LuCo [R-3m] | GGA-PBEsol (remark: without LO-TO splitting) | highest-frequency Γ mode without LO–TO splitting 194 cm⁻¹
ordered Si0.5Ge0.5S2 [I-4], -3% biaxial strain in the (100) plane, other dimensions held | r²SCAN | energy relative to the unstrained structure 11.75 meV atom⁻¹ | mean in-plane stress σ_∥ (positive = tensile) -2.771 GPa
Ce2AsCl2I [P4mm], +1% uniaxial strain along [001] | LAK | density of electronic states g(E) within roughly 0.2 eV on either side of the Fermi level 1.686 states/eV per atom | spin polarization P close to the Fermi level 99.17 % | largest local spin magnetic moment μ_spin 1.127 Bohr magnetons
Sc2STe2 [R-3m], +1.6% biaxial strain in the (0001) plane | r²SCAN+rVV10 | (0001) out-of-plane strain -0.837 %